First-principles data

Within rVV10, Ti2HgCl4 (titanium mercury chloride) in C2/m, #12 (at 1.5 GPa) is found to have a lowest optical phonon at the zone centre (negative if imaginary) of 15.92 cm⁻¹.

Within MACE-MPA-0 (machine-learned potential), La6LuScO2 (lanthanum lutetium scandium oxide) in Fm-3m, #225 ((001) biaxial strain, ε = -0.5%) (remark: without LO-TO splitting) is found to have a highest zone-center phonon of 276 cm⁻¹.

NbRhGe (niobium rhodium germanide) in F-43m, #216 (+0.5% strain applied along the [110] axis) was studied in revM11, where its theoretical smallest direct gap equals 6.338 eV.

Within mBEEF, LuHfGe4 in Pm is found to have a formation energy of -0.53 eV per atom.

Within PBEsol+DMFT, intermetallic Ti2TaZn in P4/mmm, #123 is found to have a largest lasting moment of a d shell in the paramagnet of 0.199 μB, a largest instantaneous moment of a d shell of 1.671 μB and a mass enhancement of the quasiparticles of 1.133.

Within MACE-MPA-0 (machine-learned potential), ScZnRhO4 (scandium zinc rhodium oxide) in Imma, #74 is found to have a bulk modulus of 155 GPa.

Within PBEsol, AgHg2AlTe4 in I-42m is found to have a volume of 32.1 Å³ per atom.

Within HSE06, In4LiI5 (indium lithium iodide) in R-3m, #166 is found to have an electron effective mass of 0.37 electron masses.

Within M06, Cd2ZrO4 in Pbam (on the lattice of Ca2ZrO4) is found to have a theoretical band gap of 3.39 eV.

Mg2ZrTaN4 (magnesium zirconium tantalum nitride) in P2/m, #10 was studied in SevenNet-0 (machine-learned potential), where its lowest optical phonon at the zone centre (negative if imaginary) equals 95.35 cm⁻¹.

Pb2HfZrO6 in R3 was studied in PBEsol, where its bulk modulus equals 40 GPa.

Within PBE0, ordered Cs0.5K0.5Ga0.5In0.5Cl3 in R3, #146 is found to have a theoretical smallest direct gap of 3.738 eV.

Within MACE-MPA-0 (machine-learned potential), Sc2AlO in P63/mmc is found to have a formation energy of -1.70 eV per atom.

intermetallic V3Ag in Cmmm, #65 was studied in PBEsol, where its Poisson's ratio (Hill average) equals 0.371, its longitudinal speed of sound in a polycrystal equals 5.558 km/s, its transverse speed of sound in a polycrystal equals 2.517 km/s and its elastic Debye temperature equals 351.4 K.

Within PBEsol, CsFH2Sr in P4/mmm, #123 ((001) biaxial strain, ε = +1%) is found to have a lowest optical phonon at the zone centre (negative if imaginary) of 23.83 cm⁻¹, a mean electronic relative permittivity of 3.014, a long-wavelength refractive index (mean over directions) of 1.736 and a birefringence (extraordinary less ordinary index) of -0.020.

Within HSE06, Be2SnGeP4 in I-4 (-1.5% biaxial strain in the (001) plane, other dimensions held) is found to have a theoretical smallest direct gap of 1.791 eV, an energy relative to the unstrained cell of 5.481 meV/atom and a mean in-plane stress, positive in tension of -3.258 GPa.

AlBN2 in Pmn21, #31 ((001) biaxial strain, ε = -0.5%) was studied in r2SCAN, where its longest distance from N to its first shell of neighbours equals 1.866 Å and its strain normal to the (001) plane equals 0.320 %.

Li2V2Se5S in P1 was studied in r2SCAN, where its highest zone-centre vibration of the computed cell equals 547.9 cm⁻¹ and its energy of mixing from LiVSe3 and LiVS3 in the Cm structure equals 4.338 meV/atom.

intermetallic PtPdCoNi in Imma, #74 was studied in PBEsol, where its density of states within about 0.4 eV of the Fermi level equals 1.351 states/eV per atom, its spin polarisation near the Fermi level equals -60.79 %, its shear modulus (Hill average) equals 101.5 GPa, its Young's modulus (Hill average) equals 265.6 GPa, its highest zone-centre vibration of the computed cell equals 268.7 cm⁻¹ and its largest spin moment on one atom equals 1.930 μB.

In2AlGaN3As in Pm was studied in r2SCAN, where its formation energy equals -0.30 eV per atom.

SrNi4O8 (strontium nickel oxide) in R-3m, #166 was studied in PBEsol, where its formation energy equals -1.20 eV per atom.

intermetallic MnPd2In in Fm-3m, #225 (+1.5% (001) biaxial strain, out-of-plane dimension fixed) was studied in r2SCAN, where its magnetic moment equals 1.12 μB per atom.

Within r2SCAN, Zr2B (zirconium boride) in R3m, #160 is found to have a lattice constant a of 3.209 Å, a lattice constant c of 34.51 Å, a density of 6.256 g/cm³ and a mean distance to the nearest neighbour of 2.505 Å.

Within evGW0@r2SCAN, OII-HfO2 ((001) biaxial strain, ε = -1.2%) is found to have a theoretical band gap of 4.95 eV. Experiment gives unstrained HfO2 (phase not stated) a band gap of 5.5 eV (bulk).